PBE predicts that Al₃As₂Sb (I4̄m2) has a lowest optical phonon at the zone centre (negative if imaginary) of 71.32 cm⁻¹. rigid-ion Morse (force field) predicts that rutile TiO₂ (P4₂/mnm) (at 4.5 GPa) has a lowest optical phonon at the zone centre (negative if imaginary) of 219.5 cm⁻¹. r2SCAN+rVV10 gives half-Heusler TiCoAs (F4̄3m) a lowest optical phonon at the zone centre (negative if imaginary) of 258.4 cm⁻¹. optB88-vdW gives HfS₂ (Pa3̄) a lowest optical phonon at the zone centre (negative if imaginary) of -91.01 cm⁻¹. MACE-MPA-0 (machine-learned potential) predicts that IrO₂ (P4₂/mnm) ((110)-plane biaxial strain: +1%) has a lowest optical phonon at the zone centre (negative if imaginary) of 142.9 cm⁻¹. LDA+U predicts that cuprite (Cu₂O) (ε_[001] = -1.5%, uniaxial) has a lowest optical phonon at the zone centre (negative if imaginary) of 53.59 cm⁻¹. PET-OMat-S (machine-learned potential) predicts that rocksalt ScN ((001)-plane biaxial strain: -1%) has a lowest optical phonon at the zone centre (negative if imaginary) of 252.5 cm⁻¹. PET-OMat-S+D3(BJ) (machine-learned potential) predicts that zincblende AlP (ε_[110] = +1.2%, uniaxial) has a lowest optical phonon at the zone centre (negative if imaginary) of 438.7 cm⁻¹.